First-principles data

NiBiTe in P3m1, Sb substituting for Bi, 1 in 9 / GGA-PBEsol / substitution energy -0.08 eV
simple hexagonal graphite (C), nitrogen substitutional, substitution level 1/36 / rev-vdW-DF2 (remark: doubtful) / substitution energy 0.82 eV
Al3PAsSb in P3m1, #156, selenium-on-arsenic substitution (site 1 of 2), substitution level 1/8 / LDA (remark: doubtful: it includes the strain energy of another functional's geometry) / substitution energy 0.15 eV
KLiPdCl6 in P312, #149, bromine-on-chlorine substitution, substitution level 1/36 / GGA-PBEsol / substitution energy 0.22 eV
CuGa2AsSe2 in I-4m2, Cl substituting for Se, 1 in 10 / r²SCAN+D4 / substitution energy 0.95 eV
Ta4NbC4 in I4/m, N substituting for C, 1 in 16 / r²SCAN+rVV10 / substitution energy -0.87 eV
Si7C3Ge4 in P1, #1, gallium-on-silicon substitution (site 6 of 7), substitution level 1/14 / HSE / substitution energy -0.16 eV
ordered Cd0.25Zn0.75S0.5Te0.5 in Cm, #8, silver-on-zinc substitution (site 6 of 6), substitution level 1/12 / GGA-PBEsol / substitution energy 0.82 eV
Mg4Ir2GeSi in P-6m2, Sb substituting for Ge, 1 in 4 / GGA-PBEsol / substitution energy 0.59 eV
gamma-Ba4Ta2O9 in P63/m, #176, phosphorus-on-oxygen substitution (4-fold site), substitution level 1/18 / GGA-PBEsol / substitution energy 5.40 eV
Li7AuN2 in Cmmm, C substituting for N, 1 in 12 / SevenNet-0 (machine-learned potential) / substitution energy 3.53 eV
Al6Ge5 in R-3c, #167, zinc-on-aluminum substitution, substitution level 1/24 / LDA (remark: doubtful: it includes the strain energy of another functional's geometry) / substitution energy 0.41 eV